First-principles data

optB86b-vdW on r²SCAN geometries gives a Cu dopant on a Mo site in Mo₃Al (space group Pm3̄n, no. 223) (remark: not checked against measurements) a solution energy of Cu relative to bulk Cu and bulk Mo of 1.73 eV.
PBEsol on r²SCAN geometries gives a Mo dopant on an Al site in PtAl₂ (space group Fm3̄m, no. 225) (element-rich limits at μi = μi(pure element) or where a vacancy formation energy reaches zero, other compounds neglected) (remark: not checked against measurements) a defect formation energy of dissolved Mo, Pt-rich chemical potentials, bulk Mo reference of 1.09 eV and a defect formation energy of dissolved Mo, Al-rich chemical potentials, bulk Mo reference of 2.39 eV.
optB86b-vdW on r²SCAN geometries predicts that Ga on Ta's site in TaN (space group P-62m) (the lowest of the inequivalent sites, rich limits set by the pure elements or spontaneous vacancies, ignoring other compounds) (remark: not checked against measurements; may not be converged with the cell's size) has a defect formation energy of dissolved Ga, Ta-rich chemical potentials, bulk Ga reference of 3.14 eV and a defect formation energy of dissolved Ga, N-rich chemical potentials, bulk Ga reference of 0.46 eV.
PBEsol on rescaled r²SCAN geometries predicts that a He interstitial in Ni₃Al (space group Pm3̄m, no. 221) (preferred site, He with 6 neighboring Ni, referenced to gas-phase He) (remark: not checked against measurements; run without spin, though r2SCAN would give the crystal moments) has a heat of solution without zero-point correction of 4.08 eV and a zero-point-corrected dissolution energy (zero-point term from r²SCAN) of 4.14 eV.
PBEsol on r²SCAN geometries gives a Be dopant on a C site in Mo₂C (space group Pbcn, no. 60) (remark: not checked against measurements) a Be impurity formation energy, referenced to bulk Be and diamond of 2.11 eV.
r²SCAN+rVV10 on r²SCAN geometries gives a single interstitial Ti atom in a-Al₃O₃N (charge state +2, EF at midgap, averaged over the lowest-energy site of each cell) (remark: not checked against measurements; a learned potential made the glass) a dissolution energy relative to bulk Ti of -0.18 eV and a solution energy (atomic Ti reference) of -5.05 eV.
r²SCAN+rVV10 on rescaled r²SCAN geometries gives an I interstitial in TiSi₂ (space group Cmcm, no. 63) (most stable configuration, I on the site of a displaced Si atom, 6 Ti and 9 Si neighboring I, host Si left off lattice positions, relative to I2 gas) (remark: not checked against measurements; the lowest interstitial has a host atom off its site, which may take a high barrier to reach; the small cell strains the interstitial, raising its energy) a heat of solution without zero-point correction of 8.56 eV and a zero-point-corrected dissolution energy (zero-point term from r²SCAN) of 8.58 eV.
DFT (r2SCAN) gives a single interstitial Ir atom in a-W₅₀Si₂₀N₃₀ (relaxation started from the biggest holes in the network, averaged over sites) (remark: not checked against measurements; a learned potential made the glass) a dissolution energy relative to bulk Ir of 0.43 eV.
PBEsol on r²SCAN geometries predicts that an Au dopant on a C site in ZrC (space group Fm3̄m, no. 225) (element-rich limits at μi = μi(pure element) or where a vacancy formation energy reaches zero, other compounds neglected) (remark: not checked against measurements) has a defect formation energy of dissolved Au, Zr-rich chemical potentials, bulk Au reference of 2.76 eV and a defect formation energy of dissolved Au, C-rich chemical potentials, bulk Au reference of 3.72 eV.
HSE06 on r²SCAN geometries predicts that a single interstitial Sb atom in a-AlN (charge state +3, EF at midgap, averaged over the lowest-energy site of each cell) (remark: not checked against measurements; a learned potential made the glass) has a solution energy (atomic Sb reference) of 1.61 eV.
DFT (r2SCAN) predicts that Fe on N's site in MoN (space group Pnma) (remark: not checked against measurements; the perfect host can distort, which makes this less sure) has a dissolution energy of Fe with bulk Fe and N₂ as reference states of 5.75 eV.
RPBE on r²SCAN geometries predicts that an Ag interstitial in Ta₂AlC (space group P6₃/mmc, no. 194) (remark: not checked against measurements) has a dissolution energy of Ag, referenced to bulk Ag of 2.31 eV.